DFT results

ZrSe3 [No. 11], ε = +2% along [010], all other strain components zero by r²SCAN+D3(BJ) -> mean distance to the nearest neighbour 2.545 Å, shortest distance from Se to its first shell of neighbours 2.343 Å, longest distance from Se to its first shell of neighbours 2.888 Å